HSE06 on r²SCAN+rVV10 geometries gives a vacuum-separated HfO2 (001) slab containing 6 cation planes and constructed from the non-centrosymmetric orthorhombic structure (space group Pca2_1) (polar axis ∥ c, 1 (O → NH)/26 Å² on each face, +/− faces defined by as-cut P) (remark: not checked against measurements; the film left that phase as it relaxed, and what it became depends on the search; sensitive to the arrangement of H) a vacuum level difference between the polar faces (positive minus negative) of 0.00 eV. rev-vdW-DF2 gives O2/NbSi2(10-12) (Si-terminated) (remark: some starts fell apart, so it may be short-lived) a ΔZPVE on adsorption of 0.04 eV, a Bader charge on the adsorbate (net) of -1.38 e, an adsorption-induced work function change at a coverage of one adsorbate per 1.53 nm² of 0.25 eV and a highest harmonic vibrational frequency of the adsorbate of 623 1/cm. ωB97X-D3(BJ) predicts that gaseous Rh(NH2)3 (name: triamidorhodium) has a Hirshfeld atomic charge of Rh of 0.37 e and a partial charge carried by each NH₂ moiety in the Hirshfeld scheme of -0.12 e. DFT (r2SCAN) gives an O atom (bonded to 3 In and 1 Ga; 3.57 Å from the defect) at interstitial H (charge +1; as a hydroxyl; nearest metals Ga at 2.4 Å, In at 2.7 Å, In at 2.8 Å, Ga at 2.9 Å and Zn at 3.0 Å) in amorphous mixed oxide of indium, gallium and zinc in the atomic proportions 2:1:1 (remark: such values missed their lab check; a learned potential made the glass) an oxygen-17 quadrupolar coupling C_Q of 3.94 MHz and an EFG asymmetry parameter η of 0.20. a mean-field microkinetic model on optB88-vdW//rev-vdW-DF2 (worse than guessing on published processes) predicts that thermal ALD of Ir on Ir(211) from Ir(MeCp)(cod), then NH3 (doses: 10 Pa for 2 s then 100 Pa for 10 s, with 5 s purges, cod: 1,5-cyclooctadiene) (remark: this model missed its lab check; every site acts as a step edge in the model; the precursor already loosens a ligand as it lands; the model has no sink for the precursor's carbon, so any that stays limits growth; no growth of Ir, with solid C favoured; that may be false, as this functional puts deposition too far uphill) has a net per-cycle Ir growth at 100 °C of 0.00 atoms/nm², a net per-cycle Ir growth at 200 °C of 0.00 atoms/nm² and a net per-cycle Ir growth at 300 °C of 0.00 atoms/nm². transition-state theory on rev-vdW-DF2//r²SCAN+rVV10 (no better than guessing on published processes) predicts that the initial uptake of SiHCl3 with no inhibitor on H/Si(100)-(2×1) (1 H per dimer atom) vs a-SiO2 (OH density 4.1 nm⁻²) (gas-phase precursor at a pressure of 10 Pa) (remark: this method missed its lab check on sticking probabilities; first steps on ideal surfaces, not a film's selectivity; one patch of a glass that a learned potential made; the limits are for a further step that takes 1 s or no time; the slab has a lower form; this approach missed its lab check on selectivity) has a lower-limit uptake-rate ratio of hydrogen-passivated silicon to SiO2 at 400 °C (log10 scale) of -7.2, a lower-limit uptake-rate ratio of hydrogen-passivated silicon to SiO2 at 500 °C (log10 scale) of -5.9, a lower-limit uptake-rate ratio of hydrogen-passivated silicon to SiO2 at 600 °C (log10 scale) of -5.0, an upper bound on log10 of the ratio of the uptake rate on H-terminated Si to that on SiO2 at 400 °C of -5.0, an upper bound on log10 of the ratio of the uptake rate on H-terminated Si to that on SiO2 at 500 °C of -4.0 and an upper bound on log10 of the ratio of the uptake rate on H-terminated Si to that on SiO2 at 600 °C of -3.3. r²SCAN+rVV10 gives the reaction O-AlMe(OiPr)* + O3 → O-Al(OiPr)(OOOMe)* (oxidant's insertion; following O-H* + AlMe2(OiPr) → O-AlMe(OiPr)* + CH4; the grafted Al is bonded to one O and one OH of the surface) on hydroxylated α-Al2O3(0001), with 15.3 bridging OH per nm² (1.37 nm² cell) a formed Al-O bond length in the final state (FS) of 1.86 Å and a formed C-O bond length in the final state (FS) of 1.43 Å. LC-ωPBE-D3(BJ)/SMD//B3LYP-D4 gives Si–Si bond cleavage in the silicon cluster model SiH(SiH3)2-SiH3 by OH⁻ in the presence of N(CH3)4⁺ in aqueous solution (reactants plus 3 explicit H2O, preformed etchant complex conc. 1 M, associative mechanism) (remark: this method missed its lab check) a Gibbs free energy barrier at 25 °C (largest rise from the reactants or any preceding minimum) of 72.5 kJ/mol and a log10 of the Eyring rate constant per bond (s⁻¹) at 25 °C and 1 M preassociated etchant of 0.1. HISS gives a Si dangling bond back-bonded to three O atoms near the interface of SiO2 on Si0.75Ge0.25(110) strained to Si (4.3 Å into the amorphous SiO2 from interface 2, total charge 0, reaction: Si• + NH3 → Si-NH2 + H) (remark: one path at one site in one model; the bonds that change differ from those named; an end point may not be fully relaxed; the products have a lower arrangement; not checked against measurements) a reverse energy barrier of 0.54 eV. PBE0-D3(BJ) predicts that the gas-phase reaction Ru(EtCp)Et(CO)2 → Ru(EtCp)H(CO)2 + C2H4 (remark: not checked against measurements) has an enthalpy change of the reaction at 298 K of 71.4 kJ/mol and a ΔS_rxn at 298 K and 1 bar of 163 J/(mol K). harmonic transition-state theory on r²SCAN+rVV10//rev-vdW-DF2 gives the surface reaction BH2OH_ads → BH2_ads + OH_ads over Mo(110) (remark: the same calculation in rev-vdW-DF2 missed its lab check on barriers) a 200 °C forward rate constant, log10(k/s⁻¹) of 6.0, a 300 °C forward rate constant, log10(k/s⁻¹) of 7.3, a 400 °C forward rate constant, log10(k/s⁻¹) of 8.2, a log10(k_rev/s⁻¹) at 300 °C, per site at unit coverages of 2.7 and a log10 of the probability of reaction per surface impingement from the gas at 300 °C of 0.0. RPBE gives B at the Σ13 (31-40)[0001] symmetric tilt grain boundary in hcp Ru (one solute atom per 0.83 nm²) (remark: the same calculation in r2SCAN missed its lab check) a solute trapping energy at the most stable trap site relative to an interstitial site in bulk Ru, negative if trapped of -1.64 eV. r²SCAN molecular dynamics predicts that the recoil ejection of Cl from the surface of Si0.5Ge0.5(100)-(2×1):H surface (initially one H per dimer atom) with HCl added at a coverage of 4.9 nm⁻² (Cl knocked outward at 0° to the surface normal, no atom higher, 1 Cl-Si bond to the substrate, 1.22 nm² supercell at 0 K) (remark: not checked against measurements) has an estimated outward kinetic energy of the ejected Cl3Si after a recoil of 4.294 eV of 0.13 eV, an estimated outward kinetic energy of the ejected Cl3Si after a recoil of 6.156 eV of 0.69 eV and an estimated outward kinetic energy of the ejected Cl3Si after a recoil of 6.515 eV of 0.72 eV. r²SCAN + T-matrix and Boltzmann transport gives a B substitutional on Zn in zinc selenide (ZnSe) (charge +1, defect conc. 1E20 cm-3, w/o free-carrier scattering) (remark: this method missed its lab check on dopants that give free carriers; the defect's scattering is probably a little low) a relative decrease in lattice thermal conductivity κL at 300 K of 21 % and an additional thermal resistivity at 300 K of 15 m K/kW. r²SCAN+rVV10 predicts that the reaction ZnEt2 → ZnEt* + Et* (dissociative adsorption) on bare Rh(111) (0.99 nm² cell) (remark: r2SCAN+rVV10's magnetism here may be an artefact) has a zero-point energy correction to the reaction energy from the separated reactants to the product of -0.05 eV. rev-vdW-DF2 gives *CH3CHOH → *CH2CHOH + *H over Ni(111) a C-H separation at the saddle point for the dissociating bond of 1.46 Å, a TS imaginary mode frequency with a frozen slab (absolute value) of 879 1/cm, a transition-state net Bader charge of the adsorbate of -0.19 e and a ΔZPE‡ (forward) of -0.19 eV.